formula, case, method, remark, result
a Si vacancy near the interface of pseudomorphic Ge on Si(001), "3.4 Å into the Si from interface 1, at a site bonded to 4 Si", HSE06 hybrid DFT, one site in one model; the defect moves or rebonds away from this site; this method missed its lab check, "a_iso (29Si, atom with the most spin, q = -1) -305.7 MHz"
interstitial O near SiO2 on Si-strained Si0.75Ge0.25(110), "amorphous SiO2 layer, 3.3 Å away from interface 1, bonded to 2 silicon atom(s) when the charge is 0 and 2 when it is -2", HSE06 hybrid DFT, one site in one model; its rebonding leaves an atom further out short of a bond; this method missed its lab check, "a_iso (29Si, atom with the most spin, q = -1) -297.5 MHz"
C vacancy with added 2 H near the interface of SiO2 on the polar faces of 4H-SiC, "at a depth of 3.8 Å in 4H-SiC, measured from interface 1 between its Si face (0001) and SiO2", HSE06 hybrid DFT, one site in one model; this method missed its lab check, "a_iso (29Si, atom with the most spin, q = +1) -168.2 MHz"